Computed values

[DFT (LDA)] monoclinic (P21/c) HfO2 with Gd on 6.25% of the cation sites and compensating vacancies on 1.56% of the O sites, clamped to the polar phase's (001) plane at -3% biaxial strain, in its own lowest orientation, one quasi-random Hf30Gd2O63 cell (remark: not checked against measurements): shortest axis of the pseudocubic unit cell = 4.846 Å, middle pseudocubic lattice parameter = 5.043 Å, longest pseudocubic lattice parameter = 5.376 Å
[LAK] RhZrGe in Pnma, crystal structure from r2SCAN, cell edges b, a, c in order of increasing length: Sharvin conductance per unit area through the (111) plane = 0.447 ×10¹⁵ S/m²
[a collision-limit estimate on r2SCAN-D4//PBE0-D3(BJ)] gas-phase reaction BCl2(NHEt) → BCl2 + NHEt (remark: not checked against measurements): log10 of the upper limit to the high-pressure-limit rate constant (s⁻¹) at 200 °C = -36.9, log10 of the upper limit to the high-pressure-limit rate constant (s⁻¹) at 300 °C = -27.1, log10 of the upper limit to the high-pressure-limit rate constant (s⁻¹) at 400 °C = -20.2
[ωB97M-V/C-PCM//B3LYP-D4] the aqueous cleavage of the Si-N bond of Si(CH2SiH3)(OH)2-NHSiH3 (a cluster model of SiCN) by water (helped by H3PO4), 3 further explicit waters, etchant at 1 mol/L, associative path (remark: this method missed its lab check): ΔGRC relative to isolated reactants (T = 25 °C) = 30.4 kJ/mol, relative Gibbs energy of TS1 (Si-O formation, 25 °C, separated reactants taken as zero) = 45.5 kJ/mol, Gibbs free energy at 25 °C of adduct intermediate Int1 referenced to the infinitely separated reactants = 34.2 kJ/mol, ΔG(IM2) relative to isolated reactants (adduct, T = 25 °C) = 24.7 kJ/mol, Gibbs free energy of TS3 (Si-N bond cleavage) relative to the separated reactants at 25 °C = 26.1 kJ/mol, Gibbs free energy change from the separated reactants to the product complex at 25 °C = -31.8 kJ/mol
[PBE0-D3(BJ)//ωB97X-D3(BJ)] dissociation of RhOBr2 into RhOBr and Br in the gas phase (remark: not checked against measurements): ΔE_diss(0 K) = 2.45 eV
[rev-vdW-DF2] an adlayer of NiCp on Ni-terminated δ-Ni2Si(100) (axes b < a < c), 1.57 nm² cell (remark: lies above a mixture of thinner and denser layers in rev-vdW-DF2): Φ at 1.9 adsorbates per nm² = 3.99 eV, mean atoms-in-molecules (Bader) net charge per adsorbate at 1.9 per square nanometre = -0.20 e, Φ at 5.1 adsorbates per nm² = 4.56 eV, mean atoms-in-molecules (Bader) net charge per adsorbate at 5.1 per square nanometre = -0.19 e
[HSE06 on r2SCAN geometries] Ga-Zn-O in the amorphous phase (Ga:Zn at. ratio 1:1), O atom (neighbours Ga at 1.82 Å (which has 3 O), Zn at 1.88 Å (4 O), Zn at 1.93 Å (4 O); 3.35 Å from the defect) at an O vacancy (charge +1; the missing O was bonded to 2 Ga and 1 Zn; nearest metals Ga at 1.8 Å, Zn at 2.1 Å, Ga at 2.6 Å, Zn at 3.2 Å and Ga at 3.5 Å) (remark: a learned potential made the glass; this form is never the stable one in HSE06): Ns↑ − Ns↓ in the atom's PAW sphere = 0.006 electrons, p contribution to the atom's net spin in its projector augmented-wave (PAW) sphere = 0.055 electrons
[ωB97M-V//ωB97X-D3(BJ)] Br⁻ + SbO dissociation channel of isolated SbOBr⁻ (remark: not checked against measurements): dissociation energy at 0 K = 1.58 eV
[DFT (r2SCAN)] hexagonal GaN (P63mc) in which Si substitutes for 2.08% of the Ga (dopant concentration 9.2×10²⁰ cm⁻³), regularly spaced neutral dopants, constrained to the pristine r2SCAN cell, no SO coupling (remark: the same calculation in HSE06 missed its lab check): theoretical doping-induced band gap change between the host-like band edges = -0.004 eV
[HSE06-D3(BJ)//r2SCAN+rVV10] clean a-HfO2, etch step *HfBr + HBr(g) → *HfBr-Br + H (on 1 O) (HBr splitting its H-Br bond; once the site has reacted with 1 HBr), surface area of 1.19 nm² per cell (remark: not checked against measurements; one patch of a glass that a learned potential made): adsorption energy of the unreacted molecule (negative = exothermic) = -0.75 eV
[PBEsol ΔSCF on r2SCAN+rVV10 geometries] bare GaN(10-10), N atom (in C6H18HfN3; bonded to 2 C and Hf, and to Ga of the surface; one of 2 alike) of the adsorbed product of the step Hf(NMe2)4 → Hf(NMe2)3* + NMe2*, coverage 1.01 per nm² (remark: its lab check passed, but had no case like this; the product may have lower forms): N 1s binding energy (referenced to the vacuum level of the adsorbate-free surface, calibrated to one measured line) = 404.13 eV, binding energy offset of the nitrogen 1s photoemission peak from the substrate's own peak = 2.05 eV
[DFT (r2SCAN)] amorphous In-Ga-Zn oxide (In:Ga:Zn = 5:1:3), O atom (bonded to 2 In and 1 Ga; to 3 In and 1 Zn without the defect; 1.88 Å from the defect) at interstitial H (charge -1; as a hydroxyl; nearest metals In at 2.5 Å, In at 2.6 Å, In at 2.6 Å, In at 2.7 Å and Zn at 3.4 Å) (remark: such values missed their lab check; a learned potential made the glass; it may ionize in a larger cell; metals trap two of the electrons, and in HSE06 such forms are almost never as stable as charge +1; includes a lasting rearrangement of the glass): ¹⁷O QCC (C_Q) = 4.75 MHz, quadrupolar asymmetry = 0.16
[vdW-DF2] SiH2Cl2 adsorbed on bare Ni(111), coverage 1.20 per nm², reacted: split into SiHCl (on Ni), H (on Ni) and Cl (on Ni), 1 Si-H and 1 Si-Cl bonds opened: minimum Si-Ni distance between adsorbate Si and surface Ni = 2.21 Å
[transition-state theory on r2SCAN+rVV10 (no better than guessing on published processes)] bare Cu(111) surface relative to amorphous SiO2 with 4.1 OH nm⁻², initial uptake of dichlorobis(cyclopentadienyl)hafnium after the inhibitor bis(dimethylamino)dimethylsilane (100 Pa; a layer with a one-molecule gap in each cell wherever it stays), precursor pressure of 10 Pa (remark: this method missed its lab check on sticking probabilities; first steps on ideal surfaces, not a film's selectivity; one patch of a glass that a learned potential made; the limits are for a further step that takes 1 s or no time; the reference surface relaxed to a lower form; the slab has a lower form; this approach missed its lab check on selectivity; uptake on Cu(111) may be too high; uptake on SiO2 may be too high): lower limit of log_10[R_uptake(Cu(111))/R_uptake(SiO2)] at 150 °C = 7.6, lower limit of log_10[R_uptake(Cu(111))/R_uptake(SiO2)] at 250 °C = 4.5, lower limit of log_10[R_uptake(Cu(111))/R_uptake(SiO2)] at 350 °C = 3.9, upper limit of log10(R_Cu(111)/R_SiO2) for uptake at 150 °C = 10.7, upper limit of log10(R_Cu(111)/R_SiO2) for uptake at 250 °C = 9.8, upper limit of log10(R_Cu(111)/R_SiO2) for uptake at 350 °C = 8.9
[HSE06 on r2SCAN+rVV10 geometries] polar orthorhombic (Pca21) Hf0.5Zr0.5O2 with Y on 6.25% of the cation sites and compensating vacancies on 1.56% of the O sites, (001) film at +2% biaxial strain, one quasi-random Hf15Zr15Y2O63 cell, uniform polarization reversal with oxygen crossing the cation planes, through Pbcm: theoretical E_gap (at the transition state) = 4.69 eV
[optB86b-vdW] 3-layer stack of BN in Ab Bc Cb stacking, stacking order: bottom → top, anions: uppercase (remark: not checked against measurements): vertical distance between the adjacent surface atomic planes of layers 1 and 2, counted from the bottom = 3.260 Å, vertical distance between the adjacent surface atomic planes of layers 2 and 3, counted from the bottom = 3.276 Å